When the gas-phase ion-pair formation e⁻ + SiH2(AsH3) → SiH2⁻ + AsH3⁺ + e⁻ is calculated with CCSD(T)//ωB97X-D3(BJ) (remark: not checked against measurements), the thermochemical reaction threshold ΔE(0 K) is 9.36 eV. We ran ωB97M-V//ωB97X-D3(BJ) on the gas-phase dissociative electron attachment e⁻ + SiH3(NEt2) → SiH3 + NEt2⁻ (remark: not checked against measurements) and found that its thermochemical reaction threshold ΔE(0 K) is 3.12 eV. When the gas-phase dissociative electron attachment e⁻ + VCp → V⁻ + Cp is calculated with CCSD(T)//ωB97X-D3(BJ) (remark: not checked against measurements), the thermochemical reaction threshold ΔE(0 K) is 3.35 eV. When the gas-phase dissociative electron attachment e⁻ + ClCO → CO + Cl⁻ is calculated with PBE0-D3(BJ)//ωB97X-D3(BJ) (remark: not checked against measurements), the thermochemical reaction threshold ΔE(0 K) is -2.84 eV. When the gas-phase ion-pair formation e⁻ + NEt2 → NEt⁺ (rearranged) + C2H5⁻ + e⁻ (parent molecule: diethylaminyl radical) is calculated with PBE0-D3(BJ)//ωB97X-D3(BJ) (remark: not checked against measurements), the thermochemical reaction threshold ΔE(0 K) is 10.36 eV. We ran B2GP-PLYP-D3(BJ)//ωB97X-D3(BJ) on the dissociative attachment process e + SiF$_2$ClI → Cl⁻ + SiF$_2$I in the gas phase (remark: not checked against measurements) and found that its thermochemical reaction threshold ΔE(0 K) is 1.18 eV. When the Pt(CO)(PF$_3$)⁻ + CO⁺ ion-pair channel of gas-phase Pt(CO)$_2$(PF$_3$) under electron impact is calculated with r2SCAN-D4//ωB97X-D3(BJ) (remark: not checked against measurements), the thermochemical reaction threshold ΔE(0 K) is 14.07 eV. We ran B2GP-PLYP-D3(BJ)//ωB97X-D3(BJ) on the gas-phase dissociative electron attachment e⁻ + ZnMe(tBu) → Zn(tBu)⁻ + CH3 (remark: not checked against measurements) and found that its thermochemical reaction threshold ΔE(0 K) is 2.04 eV. We ran PBE0-D3(BJ)//ωB97X-D3(BJ) on the gas-phase dissociative ionization e⁻ + AsHPh → AsPh⁺ + H + 2 e⁻ (remark: not checked against measurements) and found that its thermochemical reaction threshold ΔE(0 K) is 10.55 eV. We ran ωB97M-V//ωB97X-D3(BJ) on gas-phase negative ion formation via e⁻ + PtCl₂(CO)₂ → PtCl(CO)₂ + Cl⁻ (remark: not checked against measurements) and found that its thermochemical reaction threshold ΔE(0 K) is -0.26 eV. We ran CCSD(T)//ωB97X-D3(BJ) on e + GeF$_2$(OH)$_2$ → F + GeF(OH)$_2$+ + 2e (dissociative ionization, gas phase) (remark: not checked against measurements) and found that its thermochemical reaction threshold ΔE(0 K) is 13.90 eV. When the dissociative attachment process e + PtCl(CO)$_2$ → Cl⁻ + Pt(CO)$_2$ in the gas phase is calculated with ωB97M-V//ωB97X-D3(BJ) (remark: not checked against measurements), the thermochemical reaction threshold ΔE(0 K) is -1.45 eV. When the gas-phase dissociative ionization e⁻ + ZnEt(OH) → ZnEt + OH⁺ + 2 e⁻ is calculated with r2SCAN-D4//ωB97X-D3(BJ) (remark: not checked against measurements), the thermochemical reaction threshold ΔE(0 K) is 17.20 eV. We ran B2GP-PLYP-D3(BJ)//ωB97X-D3(BJ) on gas-phase CF$_3$⁺ formation via e⁻ + C$_7$F$_8$ → C$_6$F$_5$ + CF$_3$⁺ + 2e⁻ (parent molecule: octafluorotoluene) (remark: this method's mean absolute error is over its lab check's limit) and found that its thermochemical reaction threshold ΔE(0 K) is 13.65 eV. We ran r2SCAN-D4//ωB97X-D3(BJ) on the gas-phase dissociative ionization e⁻ + Al(NH2)3 → Al(NH2)2 + NH2⁺ + 2 e⁻ (remark: not checked against measurements) and found that its thermochemical reaction threshold ΔE(0 K) is 15.41 eV. We ran CCSD(T)//ωB97X-D3(BJ) on the dissociative attachment process e + NH$_2$F → H⁻ + NHF in the gas phase (remark: not checked against measurements) and found that its thermochemical reaction threshold ΔE(0 K) is 3.10 eV.